gaseous ScI, name: scandium monoiodide | G0W0@ωB97X-D3(BJ)//ωB97X-D3(BJ) (remark: not checked against measurements; a ground state's spin is unsure) | binding energy of occupied level 7, counted from the highest, with levels of like energy grouped 38.9 eV
gaseous Mn(OH)2, name: dihydroxomanganese | G0W0@ωB97X-D3(BJ)//ωB97X-D3(BJ) (remark: not checked against measurements) | binding energy of occupied level 7, counted from the highest, with levels of like energy grouped 13.0 eV | binding energy of occupied level 8, counted from the highest, with levels of like energy grouped 13.3 eV | binding energy of occupied level 9, counted from the highest, with levels of like energy grouped 13.7 eV | binding energy of occupied level 10, counted from the highest, with levels of like energy grouped 15.5 eV | binding energy of occupied level 11, counted from the highest, with levels of like energy grouped 15.8 eV | binding energy of occupied level 12, counted from the highest, with levels of like energy grouped 16.4 eV
gaseous 1,3-C4H6, name: 1,3-butadiene | G0W0@ωB97X-D3(BJ)//ωB97X-D3(BJ) | binding energy of occupied level 7, counted from the highest, with levels of like energy grouped 16.2 eV | binding energy of occupied level 8, counted from the highest, with levels of like energy grouped 18.7 eV | binding energy of occupied level 9, counted from the highest, with levels of like energy grouped 20.0 eV
gaseous Mo(CO)2(CNMe), name: dicarbonyl(methyl isocyanide)molybdenum | G0W0@ωB97X-D3(BJ)//ωB97X-D3(BJ) (remark: not checked against measurements) | binding energy of occupied level 7, counted from the highest, with levels of like energy grouped 13.8 eV | binding energy of occupied level 8, counted from the highest, with levels of like energy grouped 14.2 eV | binding energy of occupied level 9, counted from the highest, with levels of like energy grouped 16.0 eV | binding energy of occupied level 10, counted from the highest, with levels of like energy grouped 17.1 eV | binding energy of occupied level 11, counted from the highest, with levels of like energy grouped 18.2 eV | binding energy of occupied level 12, counted from the highest, with levels of like energy grouped 24.4 eV
gaseous SO2F2, name: sulfuryl fluoride | G0W0@ωB97X-D3(BJ)//ωB97X-D3(BJ) | binding energy of occupied level 7, counted from the highest, with levels of like energy grouped 18.4 eV | binding energy of occupied level 8, counted from the highest, with levels of like energy grouped 18.4 eV | binding energy of occupied level 9, counted from the highest, with levels of like energy grouped 19.9 eV
gaseous Ir(acac), name: (acetylacetonato)iridium | G0W0@ωB97X-D3(BJ)//ωB97X-D3(BJ) (remark: not checked against measurements) | binding energy of occupied level 7, counted from the highest, with levels of like energy grouped 11.9 eV | binding energy of occupied level 8, counted from the highest, with levels of like energy grouped 13.2 eV | binding energy of occupied level 9, counted from the highest, with levels of like energy grouped 13.5 eV | binding energy of occupied level 10, counted from the highest, with levels of like energy grouped 14.1 eV | binding energy of occupied level 11, counted from the highest, with levels of like energy grouped 14.4 eV | binding energy of occupied level 12, counted from the highest, with levels of like energy grouped 14.4 eV
gaseous SiH3(tBu), name: (tert-butyl)silane | G0W0@ωB97X-D3(BJ)//ωB97X-D3(BJ) | binding energy of occupied level 7, counted from the highest, with levels of like energy grouped 15.3 eV | binding energy of occupied level 8, counted from the highest, with levels of like energy grouped 17.3 eV | binding energy of occupied level 9, counted from the highest, with levels of like energy grouped 19.0 eV
gaseous Ge(SH)4, name: tetrakis(sulfanyl)germane | G0W0@ωB97X-D3(BJ)//ωB97X-D3(BJ) | binding energy of occupied level 7, counted from the highest, with levels of like energy grouped 13.9 eV | binding energy of occupied level 8, counted from the highest, with levels of like energy grouped 15.4 eV | binding energy of occupied level 9, counted from the highest, with levels of like energy grouped 17.3 eV